{"formula": "BiO₂Y₂(001) slab", "sg": "I4/mmm, No. 139", "case": "top layer a half-occupied layer of Bi, then Y", "xc": "DFT (r2SCAN)", "workfunction [eV]": 5.34}
{"formula": "Cl₄Th", "sg": "I4₁/amd, No. 141", "case": "La substitutional on Th", "xc": "r2SCAN+rVV10 with HSE06 band edges", "remark": "further charges may be stable", "300 K emission peak width (FWHM) for capture of a CBM electron by the 0 charge state [eV]": 0.71}
{"formula": "hexagonal La2O3", "sg": "P-3m1", "case": "F on O's site next to Y on La's site", "xc": "hybrid DFT (HSE06)", "defect magnetic moment μ in the q = +1 state [μB]": 0, "defect magnetic moment μ in the q = -1 state [μB]": 0}
{"formula": "NiHfTe", "sg": "Cmcm", "xc": "r2SCAN+rVV10", "exfoliation energy [meV Å⁻²]": 25.4, "exfoliation energy [meV per atom]": 56, "monolayer density of states at the Fermi level [per eV per atom]": 0.48, "single-layer work function Φ [eV]": 4.34, "layer thickness between outermost atomic planes [angstrom]": 6.33}